Calculated properties

1. In on Al's site near the interface of amorphous Al2O3 on amorphous In3GaZn2O8, 0.3 Å into the amorphous Al2O3 from interface 1, at a site bonded to 4 O: HISS (remark: one site in one model; a charge may be bound only by the small cell; the same calculation in HSE06 missed its lab check) ε(+1/0) − E_VBM, a-In3GaZn2O8 1.34 eV
2. indium on the hafnium site near the interface of a-HfO2 on a-In3GaZn2O8, 1.2 Å deep in the a-HfO2 layer measured from interface 1, bonded to 6 O: TASK (remark: one site in one model; one charge is only metastable; the same calculation in HSE06 missed its lab check) ε(0/-1) − E_VBM, a-In3GaZn2O8 -1.23 eV